| Formula | Space group | Case | Functional | Result |
|---|---|---|---|---|
| ZnAuTi4 | P4/mmm | (110) facet, 4.2 Å film | BLYP | N(E) within ~0.2 eV of EF 1.566 states/eV per atom |
| TiMoS4 | Cm | sheet, 2 layers | r²SCAN+D3(BJ) | ⟨dNN⟩ 2.403 angstrom; geometric thickness (center to center of the outermost atoms) 9.185 angstrom; mean interlayer spacing ⟨d⟩ 6.050 angstrom |